First-principles data

* C26H39Cl2DyN2O4 [C2]: r²SCAN+rVV10 d<sub>NN</sub>(H–C) 1.08 Å, d<sub>NN</sub>(N–C) 1.30 Å, d<sub>NN</sub>(C–O) 1.34 Å, shortest C–C bond length 1.39 Å, d<sub>NN</sub>(Dy–C) 2.41 Å, d<sub>NN</sub>(Dy–Cl) 2.61 Å
* Pd1 Pt3 S6 Tl2 [P-3m1, No. 164]: DFT (r2SCAN) d<sub>NN</sub>(Pt–S) 2.35 Å, d<sub>NN</sub>(Pd–S) 2.42 Å, d<sub>NN</sub>(Tl–Pt) 3.05 Å
* Cu1 F6 Ga1 Na1 [C2/c, No. 15]: r²SCAN+U d<sub>NN</sub>(Ga–F) 1.88 Å, d<sub>NN</sub>(Cu–F) 1.91 Å, d<sub>NN</sub>(Na–F) 2.29 Å
* Ag2 Fe1 La8 [C2/m, No. 12]: DFT (r2SCAN) d<sub>NN</sub>(La–Ag) 3.05 Å, d<sub>NN</sub>(La–Fe) 3.13 Å